ZnTe (zinc telluride), -3% strain applied along the [110] axis | Stillinger-Weber (force field) | E_strain: 4.530 meV/atom | uniaxial tensile stress (negative in compression): -1.795 GPa
L12 GaPt3, +1.5% strain applied along the [001] axis | GGA-PBE (remark: doubtful) | E_strain: 1.946 meV/atom
C15 Mo2Zr (space group Fd-3m, cubic), -0.8% strain applied along the [110] axis | EAM (force field) | E_strain: 0.876 meV/atom | uniaxial tensile stress (negative in compression): -1.942 GPa
Sc2Ge2Te5 (space group P-3m1, trigonal), -2.4% equibiaxial strain in (0001) | rev-vdW-DF2 | E_strain: 9.237 meV/atom | mean in-plane stress (negative in compression): -2.183 GPa
ordered W0.5Mo0.5O3 (space group P4/n, tetragonal), +1.5% equibiaxial strain in (001) | SevenNet-l3i5 (machine-learned potential) | E_strain: 2.846 meV/atom | mean in-plane stress (negative in compression): 3.132 GPa
SnGeSi10 (space group Cm, monoclinic), -2% equibiaxial strain in (100) | AM05 | E_strain: 10.91 meV/atom | mean in-plane stress (negative in compression): -4.162 GPa
HgCdSTe (space group Pmm2, orthorhombic), +2% equibiaxial strain in (001) | PBE+D4 | E_strain: 2.743 meV/atom | mean in-plane stress (negative in compression): 0.697 GPa
intermetallic PtHg2 (space group P4/mmm, tetragonal), under uniaxial strain of +3% in the [110] direction, other dimensions fixed | PET-MAD-S 1.6 (machine-learned potential) | E_strain: 6.550 meV/atom | uniaxial tensile stress (negative in compression): 3.041 GPa